[DFT-r2SCAN] NpAl4 in Imma: total magnetic moment per atom = 0.00 Bohr magnetons per atom
[r2SCAN+rVV10] ThTcGe2 in Pnma, #62, (100) facet: E_surf = 1.71 J/m²
[DFT-r2SCAN] Al3O3N in R-3m, (10-10) surface: E_vac − E_VBM = 6.27 eV
[DFT-r2SCAN] Gd8Al7SbO24 in P-1: mass per unit volume = 7.36 g/cm³, formation energy ΔEcp relative to the most competing phases = 108 meV atom⁻¹, crystal binding energy relative to isolated atoms = 6.56 eV per atom
[DFT-r2SCAN] Mn2Ru3Al4 in P-3m1, #164, (10-11) facet: WF = 4.00 eV
[DFT-r2SCAN] Ti2Be2Ga in Cmmm: total magnetic moment per atom = 0.00 Bohr magnetons per atom
[DFT-r2SCAN] MgZr3Zn4 in Im-3m, #229: total magnetic moment per atom = 0.00 Bohr magnetons per atom
[RPBE] ordered PtSe0.5S0.5 in P-4m2, #115, (110) facet (remark: on (110), C next to Pt, O to Se, at a higher saddle than the lowest, with the bond at 1.71 Å): CO2 dissociation TS energy (RPBE) = 2.23 eV